First-principles data

According to CCSD(T)//ωB97X-D3(BJ), the gas-phase dissociation AsMe3 → AsMe2 + CH3 (remark: not checked against measurements) has a bond strength (BDE, 0 K) of 2.74 eV. At the PBE0-D3(BJ)//ωB97X-D3(BJ) level, the gas-phase dissociation AsH2(NHtBu) → AsH2 + NHtBu (remark: not checked against measurements) shows a bond strength (BDE, 0 K) of 2.44 eV. At the r²SCAN-D4//ωB97X-D3(BJ) level, the dissociation of PHBr₂ into PBr₂ and H in the gas phase (remark: not checked against measurements) shows a bond strength (BDE, 0 K) of 2.88 eV. At the B2GP-PLYP-D3(BJ)//ωB97X-D3(BJ) level, the gas-phase dissociation GaMe2(NMe2) → GaMe(NMe2) + CH3 (remark: not checked against measurements) shows a bond strength (BDE, 0 K) of 3.23 eV. According to PBE0-D3(BJ)//ωB97X-D3(BJ), the gas-phase dissociation BF3(NCMe) → BF2(NCMe) + F (NCMe: acetonitrile) (remark: not checked against measurements) has a bond strength (BDE, 0 K) of 5.58 eV. According to r²SCAN-D4//ωB97X-D3(BJ), the gas-phase dissociation AsH2(NH2) → AsH2 + NH2 (remark: not checked against measurements) has a bond strength (BDE, 0 K) of 2.50 eV. At the B2GP-PLYP-D3(BJ)//ωB97X-D3(BJ) level, the gas-phase dissociation GeH2(OMe2) → GeH(OMe2) + H (remark: not checked against measurements) shows a bond strength (BDE, 0 K) of 2.93 eV. At the PBE0-D3(BJ)//ωB97X-D3(BJ) level, the gas-phase dissociation Cu(hfac)(vtms) → Cu(hfac) + SiMe3(vinyl) (hfac: hexafluoroacetylacetonato, vtms: vinyltrimethylsilane) (remark: not checked against measurements) shows a bond strength (BDE, 0 K) of 1.90 eV. According to B2GP-PLYP-D3(BJ)//ωB97X-D3(BJ), the gas-phase dissociation TaO(OH)2 → TaO(OH) + OH (remark: not checked against measurements) has a bond strength (BDE, 0 K) of 5.61 eV. According to PBE0-D3(BJ)//ωB97X-D3(BJ), the gas-phase dissociation GaBr3(thf) → GaBr2(thf) + Br (thf: tetrahydrofuran) (remark: not checked against measurements) has a bond strength (BDE, 0 K) of 3.78 eV. According to CCSD(T)//ωB97X-D3(BJ), the gas-phase dissociation InMe(iBu) → In(iBu) + CH3 (remark: not checked against measurements) has a bond strength (BDE, 0 K) of 1.09 eV. According to r²SCAN-D4//ωB97X-D3(BJ), the gas-phase dissociation Ga(tBu)3 → Ga(tBu)2 + tBu (remark: not checked against measurements) has a bond strength (BDE, 0 K) of 2.19 eV. According to CCSD(T)//ωB97X-D3(BJ), gas-phase Rh(O₂CH)₂ fragmentation yielding Rh(O₂CH) and O₂CH (remark: not checked against measurements) has a bond strength (BDE, 0 K) of 4.23 eV. According to CCSD(T)//ωB97X-D3(BJ), the gas-phase dissociation SiH2(NMe2)2 → SiH(NMe2)2 + H (remark: not checked against measurements) has a bond strength (BDE, 0 K) of 3.93 eV. According to r²SCAN-D4//ωB97X-D3(BJ), the gas-phase dissociation GeMe3(OAc) → GeMe3 + OAc (remark: not checked against measurements) has a bond strength (BDE, 0 K) of 4.04 eV. According to B2GP-PLYP-D3(BJ)//ωB97X-D3(BJ), the dissociation of TaFCl₃ into TaFCl₂ and Cl in the gas phase (remark: not checked against measurements; a ground state's spin is unsure) has a bond strength (BDE, 0 K) of 4.31 eV. According to PBE0-D3(BJ)//ωB97X-D3(BJ), the reaction TaH(g) → Ta(g) + H(g) (remark: not checked against measurements; a ground state's spin is unsure; an atom's spin-orbit lowering may be too small) has a bond strength (BDE, 0 K) of 2.32 eV. At the B2GP-PLYP-D3(BJ)//ωB97X-D3(BJ) level, the gas-phase dissociation BH(OMe)2 → BH(OMe) + OCH3 (remark: not checked against measurements) shows a bond strength (BDE, 0 K) of 5.78 eV. According to ωB97M-V//ωB97X-D3(BJ), the reaction PbBr(g) → Pb(g) + Br(g) (remark: not checked against measurements; an atom's spin-orbit lowering may be too small) has a bond strength (BDE, 0 K) of 2.76 eV. At the CCSD(T)//ωB97X-D3(BJ) level, the dissociation of MoHF₅ into MoF₅ and H in the gas phase (remark: not checked against measurements; some of this molecule's thresholds have a large triples correction) shows a bond strength (BDE, 0 K) of 1.17 eV. According to PBE0-D3(BJ)//ωB97X-D3(BJ), gas-phase Mo(CO)₅(PF₃) fragmentation yielding Mo(CO)₄(PF₃) and CO (remark: not checked against measurements) has a bond strength (BDE, 0 K) of 1.79 eV. According to CCSD(T)//ωB97X-D3(BJ), the gas-phase dissociation tBuCOOH → (CH3)2CC(O)OH + CH3 (parent molecule: pivalic acid) (remark: not checked against measurements) has a bond strength (BDE, 0 K) of 3.38 eV. At the r²SCAN-D4//ωB97X-D3(BJ) level, gas-phase GeCl₂(CO) fragmentation yielding GeCl₂ and CO (remark: not checked against measurements) shows a bond strength (BDE, 0 K) of 0.14 eV. At the CCSD(T)//ωB97X-D3(BJ) level, the gas-phase dissociation InH2(OSiMe3) → InH2 + OSiMe3 (remark: not checked against measurements) shows a bond strength (BDE, 0 K) of 4.27 eV. At the PBE0-D3(BJ)//ωB97X-D3(BJ) level, the gas-phase dissociation BH3(OMe2) → BH2(OMe2) + H (remark: not checked against measurements) shows a bond strength (BDE, 0 K) of 4.17 eV. At the CCSD(T)//ωB97X-D3(BJ) level, the dissociation of BClI₂ into BClI and I in the gas phase (remark: not checked against measurements) shows a bond strength (BDE, 0 K) of 3.30 eV. At the r²SCAN-D4//ωB97X-D3(BJ) level, the gas-phase dissociation Te(CF3)Cl → Te(CF3) + Cl (remark: not checked against measurements) shows a bond strength (BDE, 0 K) of 2.59 eV. At the ωB97M-V//ωB97X-D3(BJ) level, the reaction NbBr(g) → Nb(g) + Br(g) (remark: not checked against measurements; includes a large, rough spin-orbit shift) shows a bond strength (BDE, 0 K) of 3.83 eV. At the B2GP-PLYP-D3(BJ)//ωB97X-D3(BJ) level, the gas-phase dissociation PtMe2(cod) → PtMe(cod) + CH3 (cod: 1,5-cyclooctadiene) (remark: not checked against measurements) shows a bond strength (BDE, 0 K) of 3.08 eV. At the B2GP-PLYP-D3(BJ)//ωB97X-D3(BJ) level, the gas-phase dissociation (SiMe2O)3 → C5H15O3Si3 (SMILES C[Si]1O[Si](C)(C)O[Si](C)(C)O1) + CH3 (parent molecule: hexamethylcyclotrisiloxane) (remark: not checked against measurements) shows a bond strength (BDE, 0 K) of 4.01 eV. At the B2GP-PLYP-D3(BJ)//ωB97X-D3(BJ) level, the gas-phase dissociation HfF(NMe2)2 → Hf(NMe2)2 + F (remark: not checked against measurements) shows a bond strength (BDE, 0 K) of 6.72 eV. According to PBE0-D3(BJ)//ωB97X-D3(BJ), the gas-phase dissociation WO(OMe)2 → WO(OMe) + OCH3 (remark: not checked against measurements) has a bond strength (BDE, 0 K) of 4.62 eV.